{"formula": "zinc-blende GeSi", "case": "H_Ge center", "xc": "r2SCAN", "nearest-neighbour distance d_NN of H (neighbour: Si), charge +1 [Å]": 1.50, "H off-site displacement, q = +1 [Å]": 1.01, "nearest-neighbour distance d_NN of H (neighbour: Si), charge 0 [Å]": 1.49, "H off-site displacement, q = 0 [Å]": 1.03, "nearest-neighbour distance d_NN of H (neighbour: Si), charge -1 [Å]": 1.53, "H off-site displacement, q = -1 [Å]": 1.13}
{"formula": "SiClF2 adsorbed on the Co/Si termination of CoSi2(110)", "xc": "rev-vdW-DF2", "Bader charge on the adsorbate (net) [e]": -0.18, "ΔΦ upon adsorption (1 adsorbate per 1.21 nm²) [eV]": 0.49, "wavenumber of the stiffest harmonic adsorbate mode [cm-1]": 859}
{"formula": "amorphous TiO2 with 4.1 OH per nm²", "case": "reaction EtOH → OEt* + H* (by O-H scission; EtOH = ethanol), 1.46 nm² cell, gas at 10 Pa", "xc": "transition-state theory on optB88-vdW//r2SCAN+rVV10", "remark": "r2SCAN+rVV10 missed its lab check on sticking probabilities; one patch of a glass that a learned potential made; the product can fall back, so it assumes a further step that takes 1 s; the saddle may be that of another motion; with estimated vibrations", "log₁₀ of the net reaction rate per surface site (s⁻¹) at 150 °C, side reactions ignored": -4.9, "log₁₀ of the net reaction rate per surface site (s⁻¹) at 250 °C, side reactions ignored": -6.3, "log₁₀ of the net reaction rate per surface site (s⁻¹) at 350 °C, side reactions ignored": -7.3, "log₁₀ of the net reaction rate per surface site (s⁻¹) at 450 °C, side reactions ignored": -8.0}
{"formula": "perovskite SrTiO3 with 1 La for Sr and 1 Al for Ti in 4 formula units", "case": "lowest arrangement found, (001) film clamped to the lattice of LaNiO3, space group P2", "xc": "r2SCAN+rVV10", "remark": "not checked against measurements; for one orientation of the dopants", "mean distance between aluminum and its coordinating neighbours [Å]": 1.904, "minimum first-shell bond length R_min of Al [Å]": 1.882, "effective coordination number (ECN) of aluminum": 5.9, "maximum Al displacement from the ideal position [Å]": 0.00, "maximum O displacement from the ideal position [Å]": 0.36}
{"formula": "amorphous indium zinc oxide with an atomic In:Zn ratio of 1:2", "case": "O atom (bonded to 1 In and 3 Zn; 3.52 Å from the defect) at interstitial H (charge -1; as a hydroxyl; nearest metals Zn at 2.5 Å, Zn at 2.5 Å, Zn at 2.7 Å, In at 2.9 Å and Zn at 3.1 Å)", "xc": "r2SCAN", "remark": "such values missed their lab check; a learned potential made the glass; it may ionize in a larger cell; metals trap two of the electrons, and in HSE06 such forms are almost never as stable as charge +1; includes a lasting rearrangement of the glass", "oxygen-17 quadrupolar coupling C_Q [MHz]": -1.16, "asymmetry parameter of the nuclear quadrupole interaction": 0.22}
{"formula": "amorphous-phase HfO2, θ(F) = 6.7 nm⁻²", "case": "reaction Hf* + 4 F* + 4 HCOOH(g) → Hf vacancy + Hf(HCOO)4(g) + 4 HF(g) at a top Hf atom (originally bonded to 5 F and 1 O), A = 1.19 nm² per surface cell", "xc": "HSE06-D3(BJ)//r2SCAN+rVV10", "remark": "r2SCAN+rVV10 missed its lab check on which materials etch; one patch of a glass that a learned potential made; the surface is metastable, as it has a lower form", "net reaction energy per atom removed [eV]": 4.71}
{"formula": "the gas-phase dissociation ZrCl4(thf) → ZrCl3(thf) + Cl", "case": "thf: tetrahydrofuran", "xc": "B2GP-PLYP-D3(BJ)//ωB97X-D3(BJ)", "remark": "not checked against measurements", "energy required to break the bond at T = 0 K [eV]": 4.82}
{"formula": "interstitial hydrogen in amorphous gallium zinc oxide (Ga:Zn = 1:2)", "case": "charge state q = +1, hydroxyl with r(O–Zn) = 2.00, 2.05, 2.34 Å and r(H···O) = 1.87 Å to the next O", "xc": "r2SCAN", "remark": "a learned potential made the glass; this method's wavenumbers just missed their lab check", "ω(O-H), harmonic stretch [cm-1]": 3425, "interatomic distance of the O–H bond [Å]": 0.981, "net atomic charge of H from Bader analysis [e]": 0.60}
{"formula": "one W atom on free-standing graphene with a single C vacancy whose 3 rim atoms are replaced by N", "case": "at its deepest site", "xc": "r2SCAN+rVV10", "remark": "a lower state that displaces an atom of the sheet isn't counted", "magnitude of z relative to the sheet midplane [Å]": 0.47, "atoms-in-molecules (AIM) charge on W [e]": 1.99, "W magnetic moment (Hirshfeld) [μ_B]": 0.00, "net spin magnetization [μ_B]": 0, "minimum W–N separation [Å]": 1.79, "minimum W–C separation [Å]": 1.96}
{"formula": "interstitial H near the interface of amorphous Al2O3 on amorphous InGaZn4O7", "case": "0.8 Å into the amorphous Al2O3 from interface 1, bonded to 1 O at charge +1, bonded to 1 Ga at charge -1", "xc": "r2SCAN", "remark": "one site in one model; shallow levels aren't counted", "stable charge q between the valence and conduction band edges of a-InGaZn4O7 [e]": 1}
{"formula": "TiN", "sg": "No. 225", "case": "step running along the [011] direction on the (100) facet, unreconstructed single-layer step, vicinal (7 -1 1) surface, terrace width 10.4 Å, second most stable edge termination in PBEsol at mid-range chemical potentials, lowest-coordinated atom Ti (CN 3), deficit of 0.5 N atoms per period relative to bulk and terraces", "xc": "r2SCAN+rVV10 on rescaled PBEsol geometries", "remark": "run without spin, though a magnetic state lies lower; such dipoles came out smaller than the few measured ones", "step-induced dipole moment μ per edge repeat (μ > 0 lowers the work function) [D]": -0.278}
{"formula": "V_O + N near the interface of a-Al2O3 on bixbyite In2O3(001)", "case": "distance to interface 1: 0.0 Å, bixbyite In2O3 side", "xc": "HSE06", "remark": "one site in one model; this method missed its lab check", "isotropic N-14 hyperfine coupling constant of the atom with the largest spin density, charge state 0 [MHz]": 29.4}
{"formula": "InGaZnO4 in the amorphous state", "case": "O atom (bonded to 3 In and 1 Zn; 3.44 Å from the defect) at an O vacancy holding one H (charge +1; as H on metal; the missing O was bonded to 1 In, 1 Ga and 1 Zn; nearest metals Ga at 2.0 Å, Zn at 2.0 Å, In at 2.5 Å, Zn at 3.2 Å and In at 3.4 Å)", "xc": "r2SCAN", "remark": "not checked against measurements; a learned potential made the glass; without the cell's charged background, about 0.2 eV higher per unit of positive charge; with the core hole its sign may differ", "initial-state O 1s core-level shift (CLS) from the mean O binding energy in the defect-free film [eV]": -0.07, "initial-state O 1s core-level binding energy shift relative to the same atom in the defect-free structure [eV]": 0.14}
{"formula": "N segregant at the Ta-terminated Cu(111)/WC-type TaN(0001) coincidence interface", "case": "areal solute density 1/0.66 nm⁻², commensurate 4:3 surface cells, θ = 30°, ε(TaN) = -0.6%, -0.6%", "xc": "r2SCAN", "remark": "not checked against measurements; an idealized interface, with no sites tried inside the TaN; the host has moments that may be an artifact; the conductor would break within itself first", "energy to move a solute from an interstitial site in bulk Cu to the Cu fracture surface (negative if bound) [eV]": -0.67}
{"formula": "wet-chemical oxidation of SiGe by aqueous peracetic acid as modeled at the Ge-H bond of the GeH(SiH3)F-H cluster", "case": "+3 explicit H2O, 1 M etchant, 1-step oxidation, alternative to the lowest route found", "xc": "ωB97M-V/C-PCM//B3LYP-D4", "remark": "this method missed its lab check; probably too high, as this functional overestimates saddles with a long O-O bond; ωB97M-V's barriers for Ge and SiGe are far above those from measured etch rates", "overall free-energy barrier ΔG‡ (25 °C, largest climb from the reactants or any earlier minimum) [kJ/mol]": 133.6}
{"formula": "H3O⁺-promoted acid hydrolysis of the Si-Cl bond of the halogen-etched Si model cluster Si(SiH3)3-Cl in water", "case": "explicit solvation by 3 further H2O, 1 mol dm⁻³ etchant, by an associative mechanism", "xc": "PBE0-D3(BJ)/SMD//B3LYP-D4", "remark": "this method missed its lab check; probably too high, as the hydronium must stay beside the bond", "overall free-energy barrier ΔG‡ (25 °C, largest climb from the reactants or any earlier minimum) [kJ/mol]": 79.7, "log10 of the per-bond transition state theory rate in s⁻¹ at 25 °C in 1 M etchant": -1.2}
{"formula": "hydroxylated monoclinic ZrO2(-111), with 4.5 bridging OH per nm²", "case": "reaction [C2H5O]* + Hf(NMe2)4 → NMe2* + [C2H5O]Hf(NMe2)3 (Hf(NMe2)4 = tetrakis(dimethylamido)hafnium) at a full inhibitor layer of ethanol (bound by EtOH + OH* → C2H5O* + H2O; 4.5 per nm²), less one molecule per cell,, 1.33 nm² cell, gas at 10 Pa", "xc": "transition-state theory on rev-vdW-DF2//r2SCAN+rVV10", "remark": "not checked against measurements; a higher saddle may lie on the way; no saddle was found; the products lie above the transition state; with estimated vibrations", "log₁₀ of the net reaction rate per surface site (s⁻¹) at 150 °C, side reactions ignored": -19.0, "log₁₀ of the net reaction rate per surface site (s⁻¹) at 250 °C, side reactions ignored": -14.8, "log₁₀ of the net reaction rate per surface site (s⁻¹) at 350 °C, side reactions ignored": -11.9}
{"formula": "reaction GaBr2I(g) + e⁻ → GaBrI⁺(g) + Br⁻(g) + e⁻", "xc": "PBE0-D3(BJ)//ωB97X-D3(BJ)", "remark": "not checked against measurements", "thermochemical threshold E_th(0 K) [eV]": 7.78}
{"formula": "La-doped wurtzite AlN with La on 8.33% of cation sites", "case": "(0001) epitaxial film, -1% biaxial strain, alloy modeled by one Al44La4N48 SQS, polarization reversal of 48 formula units along the lowest path found without constraints", "xc": "HSE06 on r2SCAN+rVV10 geometries", "remark": "not checked against measurements", "ferroelectric switching energy barrier [meV per formula unit]": 50.5}
{"formula": "TiN(001)/a-HfO2/TiN(001) stack with 5.2 extra O atoms per nm²", "case": "N atom (bonded to 5 Ti at 2.05 to 2.17 Å; 3.5 Å from the defect's centre; in the electrode's outer plane) at Al on Hf's site (3.1 Å into the amorphous HfO2 from the electrode's outer plane) in a stack", "xc": "LAK ΔSCF on r2SCAN geometries", "remark": "atoms' shifts narrowly missed their lab check; one small model of the interface; the stack has a lower, rebuilt form; includes a wider rearrangement of the stack", "binding energy of the nitrogen 1s core level from the Fermi energy, calibrated using one experimental line [eV]": 396.30, "N 1s XPS peak shift on the binding-energy scale, measured from the mean position inside the defect-free electrode [eV]": -0.93}
{"formula": "oxidation of the Si–Si bond in the silicon cluster model SiH(SiH3)2-SiH3 by ClO⁻ in aqueous solution", "case": "+3 explicit H2O, 1 M etchant, 1-step oxidation", "xc": "PBE0-D3(BJ)/SMD//B3LYP-D4", "remark": "this method missed its lab check", "overall free-energy barrier ΔG‡ (25 °C, largest climb from the reactants or any earlier minimum) [kJ/mol]": 52.1, "log10 of the per-bond transition state theory rate in s⁻¹ at 25 °C in 1 M etchant": 3.7}
{"formula": "reaction MoOCl4(g) + 2 SiH(CH3)3(g) → Mo(s) + 2 SiCl2(g) + CO(g) + 5/2 H2(g) + 5 CH3(g)", "xc": "CCSD(T) with measured sublimation enthalpies", "ΔH(298 K) of reaction [eV]": 11.60}
{"formula": "H2O adsorbed on AlN(0001), with OH on three in four of the top Al atoms and H2O on the rest", "case": "coverage 1.00 × 10¹⁴ cm⁻², molecular state", "xc": "r2SCAN+rVV10", "remark": "the slab has an unscreened polarization field; the surface is metastable, as it has a lower form", "shortest bond length between an O atom of the adsorbate and an H atom of the surface [Å]": 1.11, "shortest O-H···O hydrogen bond length, from the adsorbate's H to the acceptor [Å]": 1.32, "largest adsorption-induced change in O-H bond length [Å]": 0.063}
{"formula": "Si", "sg": "No. 227", "case": "B substituting for Si at an undissociated 60° dislocation, Burgers vector 1/2⟨110⟩, line along ⟨110⟩, glide plane (111), core structure: glide set, with a 5/7 ring and its core atoms paired along the line, one defect per 15.4 Å of line", "xc": "r2SCAN", "shortest bond length of B at the dislocation core in the -1 charge state [Å]": 2, "Löwdin Q(B), core site, charge state -1 [e]": -0.83, "separation between the most favourable binding site and the centre of the dislocation core in charge state -1 [Å]": 2.9, "excess Voronoi volume, in the undecorated dislocation core, of the lowest-energy site for defect charge -1 [%]": -7.7}